Calculated properties

With r²SCAN with HSE06 band edges, we obtain for In on the Ca site (InCa) in garnet-type Ca3In2O12Si3 (in the growth environment that most promotes this defect) a defect formation energy E^f for a mid-gap Fermi level of 0.03 eV.
With DFT (r2SCAN), we obtain for a configurationally random alloy of Zr0.875Nb0.125O2 (P21/c) a mean nearest-neighbour Zr–O distance of 2.16 Å and a mean nearest-neighbour Nb–O distance of 2.13 Å.